{"compound": "otherwise H-covered Si(001)-2×1", "system": "band of the umbrella of SiH3 bonded to Ge (one mode per cell) at the reacting site after the step SiH4(g) → SiH3* + H* (at the two atoms of one dimer (bare Si and bare Ge)), 2.4 nm² cell", "method": "GGA-PBEsol", "remark": "not checked against measurements; the product may have lower forms; rough, from few k-points", "IIR per cell (in-plane, x + y) [km/mol]": 140}
{"compound": "amorphous SiO2 surface with 4.1 OH groups per nm²", "system": "band of the O-H stretch of weakly hydrogen-bonded OH bonded to Si (one mode per cell) at the reacting site after the step O-H* + Si2Cl6 → O-Si(SiCl3)Cl2* + HCl (SiCl3 = trichlorosilyl), A_cell = 1.5 nm²", "method": "rev-vdW-DF2", "remark": "not checked against measurements; one small patch, and a learned potential made the glass; the product may have lower forms", "absolute IR intensity A per cell (E-field perpendicular to the surface) [km/mol]": 26}